Calculated properties

## WPtS4 (space group R-3m, No. 166)
LDA results
remark: doubtful: it includes the strain energy of another functional's geometry
formation energy: -0.62 eV/atom

## CO2-III (space group Cmce, No. 64)
HSE06+D3 results
remark: doubtful: two programs disagree under rVV10
lattice constant a: 5.580 Å
lattice constant b: 4.971 Å

## Zr6MnSn2 (space group P-62m)
HSE06 results
formation energy: -0.20 eV/atom

## trigonal Se (space group P3_121, No. 152), +4.5% strain applied along the [11-20] axis
rev-vdW-DF2 results
hole mass (harmonic mean over directions): 0.294 m_e
energy relative to the unstrained cell: 2.452 meV/atom
uniaxial stress, positive in tension: 0.681 GPa
experiment: unstrained Se (trigonal, P3121): hole mass = 1.4 m_e (density-of-states)

## GaCd2AgSe4 (space group Cm, No. 8), (010) in-plane biaxial strain of +1%
PBEsol results
energy relative to the unstrained cell: 1.045 meV/atom
mean in-plane stress, positive in tension: 0.724 GPa

## ordered MgPbS1.5Se0.5 (space group Cmm2, No. 35)
HSE06 results
volume: 29.5 Å³/atom

## ordered ZrHf1.25Ti0.75V (space group I4mm, No. 107)
r2SCAN results
density of states within about 0.4 eV of the Fermi level: 1.573 states/eV per atom

## BiSn2Au6Ni3 (space group P3m1, No. 156)
HSE06 results
calculated band gap: 0.00 eV

## AlCuS2 (space group R3m, No. 160)
MACE-MPA-0 (machine-learned potential) results
formation energy: -0.73 eV/atom

## Sn2Pd2Nd (space group I4/mmm, No. 139)
PBEsol results
magnetic moment: 0.72 μB/atom

## MnAgNaTe2 (space group Cm, No. 8), at 1.5 GPa
OFR2 results
magnetic moment: 0.00 μB/atom

## LaAlO (space group P4/nmm), +2% biaxial strain in the (001) plane
r2SCAN results
strain normal to the (001) plane: -1.115 %